Calculated properties

Formula, Space group, Case, Functional, Remark, Result
trigonal Ge3C, No. 156, -, LDA, -, elastic constant C13 54.03 GPa; elastic constant C33 260.6 GPa; elastic constant C44 59.30 GPa; Poisson's ratio (Hill average) 0.258; Vickers hardness (empirical estimate) 9.010 GPa; longitudinal speed of sound in a polycrystal 5.582 km/s
hexagonal LaTeF, No. 194, -, r2SCAN, -, electron effective mass 0.33 electron masses
orthorhombic SnSiO4, No. 30, -, HSE06, -, electron effective mass 0.31 electron masses
orthorhombic Hf3Se, No. 63, -, SevenNet-0 (machine-learned potential), doubtful: it relaxed to a cell whose proportions differ from the given one's by over 8%, volume 21 Å³ per atom
orthorhombic Fe3Ru3Ti2HfGe3, No. 44, -, vdW-DF2, -, energy of mixing from TiRuFeGe and HfRuFeGe in the F-43m structure 5.988 meV/atom
rhombohedral Zn4MgS3Se2, No. 160, +2.4% axial strain in the [1-100] direction, PBEsol+D3(BJ), -, "energy relative to the unstrained cell 3.222 meV/atom; uniaxial stress, positive in tension 1.788 GPa"
Pb2SnSSe2, P-3m1, "+2% biaxial strain in the (10-10) plane, other dimensions held", vdW-DF2, -, "energy relative to the unstrained cell 8.082 meV/atom; mean in-plane stress, positive in tension 1.957 GPa"
CoPt4Ni, P4/mmm, -, r2SCAN, -, magnetic moment 0.7 μB per atom
tetragonal zinc aluminum telluride, No. 125, -, optPBE-vdW, -, calculated band gap 0.0 eV
rhombohedral Au2Ti2C, No. 166, -, PBEsol, -, calculated band gap 0.0 eV
monoclinic Mg6SSe2Te3, No. 6, -, r2SCAN, -, mean electronic relative permittivity 4.627; long-wavelength refractive index (mean over directions) 2.151
trigonal Bi4Mg5Ca, No. 164, -, PET-MAD-S 1.6 (machine-learned potential), -, volume 29 Å³ per atom